DFT results

Ti3Al (P63/mmc), Fe substituting for Ti, 1 in 18; vdW-DF-cx (remark: doubtful: the moment doesn't fit the electron count, so bands are partly filled on this k-mesh); net μ_spin per cell: 3.243 μB; maximum atom-resolved spin moment: 2.264 μB
InGaF6 (R-3), Si substituting for In, 1 in 4; GAM (remark: doubtful); net μ_spin per cell: 0.407 μB; maximum atom-resolved spin moment: 0.047 μB
Al6 As5 Sb1 (No. 146), Sn replacing Sb (SnSb), 1 in 4; B1WC (remark: doubtful); net μ_spin per cell: 1 μB
potassium trifluorostannate(II) (No. 148), O replacing F (OF), 8.33% O; r2SCAN; net μ_spin per cell: 1 μB; maximum atom-resolved spin moment: 0.172 μB
La2MnAuN (P4/mmm), neutral La vacancy, 30-atom cell; HSE06; net μ_spin per cell: 21.43 μB; maximum atom-resolved spin moment: 3.702 μB
Ga2 Ge1 O4 (No. 40), N replacing O (NO) (site 1 of 3), 1 in 24; r2SCAN; net μ_spin per cell: 1 μB; maximum atom-resolved spin moment: 0.589 μB
Ga2 In2 S3 Te1 (No. 156), neutral Ga-on-Te antisite (GaTe), 32-atom cell; MGGAC (remark: doubtful: the moment doesn't fit the electron count, so bands are partly filled on this k-mesh); net μ_spin per cell: 0.778 μB; maximum atom-resolved spin moment: 0.174 μB
nickel dioxide, N replacing O (NO) in a sheet, 1 in 24; PBEsol; net μ_spin per cell: 1 μB; maximum atom-resolved spin moment: 0.385 μB
H2HgNCl (Pmma), neutral N interstitial, 40-atom cell; EV93; net μ_spin per cell: 1 μB; maximum atom-resolved spin moment: 0.323 μB
Sr4BiTe2Br (I4/mmm), Se substituting for Br, 1 in 4; HSE06 (remark: doubtful); net μ_spin per cell: 0.002 μB; maximum atom-resolved spin moment: 0.085 μB
Ba4 Ga1 O8 Ta1 (No. 65), Rb replacing Ba (RbBa) (site 1 of 2), 8.33% Rb; PBEsol; net μ_spin per cell: 1 μB; maximum atom-resolved spin moment: 0.151 μB
In2Al4P5As (P3m1), neutral P vacancy (site 5 of 5), 48-atom cell; r²SCAN+D3(BJ) (remark: doubtful: the moment doesn't fit the electron count, so bands are partly filled on this k-mesh); net μ_spin per cell: 0.556 μB; maximum atom-resolved spin moment: 0.052 μB
Dion–Jacobson CsBa2Nb3O10, neutral O vacancy (VO) (site 4 of 4), 32-atom cell; SOGGA11 (remark: doubtful: the moment doesn't fit the electron count, so bands are partly filled on this k-mesh); net μ_spin per cell: 1.362 μB; maximum atom-resolved spin moment: 0.298 μB
Br5 Li2 Mn1 (No. 8), Ni replacing Mn (NiMn), 1 in 4; r2SCAN; net μ_spin per cell: 3 μB; maximum atom-resolved spin moment: 3.864 μB
B1 C3 K2 N3 (No. 43), Se replacing N (SeN) (4-fold site), 1 in 12; r2SCAN; net μ_spin per cell: 1 μB; maximum atom-resolved spin moment: 0.336 μB
zinc telluride (No. 181), Co replacing Zn (CoZn), 1 in 12; r²SCAN+rVV10; net μ_spin per cell: 3 μB; maximum atom-resolved spin moment: 2.369 μB
Br1 Cl2 I1 Mn2 (No. 8), In replacing Mn (InMn) (next to 3 Br and 3 Cl), 1 in 8; SOGGA (remark: doubtful: the moment doesn't fit the electron count, so bands are partly filled on this k-mesh); net μ_spin per cell: 4.663 μB; maximum atom-resolved spin moment: 4.389 μB
Bi2Te2S (P-1), neutral Te-on-Bi antisite (6-fold site), 30-atom cell; r2SCAN (remark: doubtful: the moment doesn't fit the electron count, so bands are partly filled on this k-mesh); net μ_spin per cell: 0.659 μB; maximum atom-resolved spin moment: 0.073 μB
rhombohedral lanthanum gallate, Hg replacing Ga (HgGa), 1 in 6; r2SCAN; net μ_spin per cell: 1 μB; maximum atom-resolved spin moment: 0.221 μB
elpasolite Cs2NaBiF6 (No. 225), neutral F vacancy (VF), 30-atom cell; r2SCAN; net μ_spin per cell: 1.001 μB; maximum atom-resolved spin moment: 0.340 μB
Cd1 Mg4 O6 Zn1 (No. 8), neutral Mg vacancy (VMg) (site 1 of 4), 36-atom cell; r2SCAN; net μ_spin per cell: 2 μB; maximum atom-resolved spin moment: 0.453 μB
As1 P2 Rb2 (No. 69), neutral P vacancy (VP), 30-atom cell; MS1; net μ_spin per cell: 1.004 μB; maximum atom-resolved spin moment: 0.153 μB
C7 Si5 Ti2 (No. 160), N replacing C (NC) (site 6 of 7), 14.3% N; r2SCAN (remark: doubtful: the run may have ended in a false, metastable or unconverged electronic or spin state); net μ_spin per cell: 0.284 μB; maximum atom-resolved spin moment: 0.191 μB
Ca1 Sb1 Sr1 (No. 139), Sn replacing Sb (SnSb), 1 in 10; r2SCAN; net μ_spin per cell: 1 μB; maximum atom-resolved spin moment: 0.029 μB